DFT results

* bare (0001)-oriented β-Si₃N₄ surface, Si atom (bonded to 4 O, and to N of the surface) of intact adsorbed Si(OEt)4, at a coverage of 0.67/nm²: r2SCAN+rVV10 (remark: the surface is metastable, as it has a lower form; partly dissociated, with a bond stretched by over 18%) shortest bond length Si-O 1.63 Å, longest bond length Si-O 1.99 Å, bond length Si-N (to the surface) 1.75 Å, height above the adsorbate-free surface's top heavy atom 1.4 Å